Simulation summary

We ran r²SCAN + T-matrix and Boltzmann transport on zinc in an interstitial position in monoclinic gallia (defect charge +2, concentration 1e20 cm⁻³, carrier-phonon scattering not included) (remark: this method missed its lab check on dopants that give free carriers; the defect's scattering is probably a little low; the longest shear waves are probably too slow) and found that its mean phonon-defect scattering rate from the force-constant change alone (1 THz) is 0.96 ns⁻¹.